| Compound | Case | Theory | Remark | Result |
|---|---|---|---|---|
| the gas-phase dissociative ionization e⁻ + YCp2(SiH3) → YCp2⁺ + SiH3 + 2 e⁻ | - | PBE0-D3(BJ)//ωB97X-D3(BJ) | not checked against measurements | thermochemical threshold Eth(0 K) 7.49 eV |
| bare alpha-MoO3(010) | recoil ejection of O from the surface, kick along the outward normal to the O atom, which has 2 O-Mo bonds to the surface and lies 1.95 Å below the highest atom, 1.29 nm² cell at 0 K, one trajectory after a recoil of 10.34 eV | r²SCAN molecular dynamics | - | potential energy change ΔV at 61.06 fs along the trajectory 7.83 eV; potential energy change ΔV at 82.06 fs along the trajectory 6.94 eV; potential energy change ΔV at 105.27 fs along the trajectory 8.09 eV; potential energy change ΔV at 125.55 fs along the trajectory 7.91 eV; potential energy change ΔV at 149.55 fs along the trajectory 7.92 eV |
| rhombohedral perovskite LAO | calcium–vacancy complex (CaLa–VO), in its lowest form at each charge | HSE06 | rough, as the host's stress is far from linear; the supercell may bias an open shell's anisotropy; not checked against measurements | lowest principal value of the force dipole tensor at defect charge q = 0 (positive when it dilates the crystal) -5.2 eV; middle principal value of the elastic dipole tensor Pij at q = 0 (positive = expands the crystal) -3.1 eV; largest principal value of the elastic dipole tensor in charge state 0 (positive for lattice expansion) -2.5 eV |
| aluminum nitride (AlN) | sulfur–vacancy complex (SN–VAl), net spin 2 μB at charge 0 and 1 μB at charge -1, in a metastable form at charge -1 | HISS | such values missed their lab check | free-to-bound emission linewidth at 0 K (electron capture in charge state 0) 0.59 eV; PL band width W(0 K) for hole capture by the -1 state 0.59 eV |
| cubic yttria | fluorine–fluorine complex (FO–FO), charge -1, spin 1/2, about C1 symmetry, nucleus: Y with 4 O at 2.19 to 2.34 Å and 1 F at 2.34 Å, with the most spin | r²SCAN on HSE06 geometries | hardly checked against measurements for such a metal; the orbital term is left out, and may be large; the isotropic part lacks core polarization | A_iso(⁸⁹Y) -41.6 MHz; A_dip(⁸⁹Y) (A∥ = A_iso + 2A_dip) -2.56 MHz |
| anatase titanium dioxide | magnesium–hydrogen complex (Mg_Ti–H_i), charge -1, C1 but nearly Cs symmetry, atom: the defect's H, with 1 O as neighbours | r2SCAN | - | Einstein frequency along the stiffest axis (all other atoms fixed) 3515 cm-1; second-highest vibrational wavenumber from the single-atom partial Hessian (all other atoms frozen) 930 cm-1; single-atom vibrational frequency in the softest direction with all other atoms frozen 671 cm-1 |
| 4H-silicon carbide | aluminum–scandium complex (AlSi–ScSi), 4H polytype, charge -1, spin 1/2, on the hexagonal site of Si and the quasi-cubic site of Si, about Cs symmetry, nucleus: Si with 4 C at 1.85 to 1.91 Å, 3.36 Å from the atom with the most spin, mean of 2 alike | DD-PBE0 on HSE06 geometries | - | local spin population from Voronoi analysis -0.001 electrons |
| [Ru(NO3)2(H2O)4] (solvent: water) | octahedral, singlet, ligand bound by 2 O; ligand, in any protonation state: nitrate | ωB97M-V/SMD//B3LYP-D4 with no outer waters | - | Ru–ligand Wiberg bond order (O donor) 0.34; lowest Wiberg index between ruthenium and an aqua ligand 0.28; largest Ru–O(water) Wiberg bond index 0.30 |